Compound; Space group; System; Functional; Remark; Result
Cd2Al2Te4Se; P-3m1, #164; -; vdW-DF-cx; doubtful: the gap is so narrow that the bands may be inverted; mean electron effective mass 0.10 electron masses
Au4Ga3Bi3; P3m1, #156; fixed Au4Ga3Sb3 cell; PBEsol; -; "elastic constant C33 141.1 GPa; elastic constant C44 12.20 GPa; Poisson's ratio (Hill average) 0.438; longitudinal speed of sound in a polycrystal 3.229 km/s; transverse speed of sound in a polycrystal 1.073 km/s; elastic Debye temperature 130.3 K"